Calculated properties

With HSEsol, we obtain for neutral interstitial oxygen (Oᵢ) in Ta₄CoAl [P4/mcc] (24-atom host supercell) a density of states within about 0.4 eV of the Fermi level of 0.554 states/eV per atom.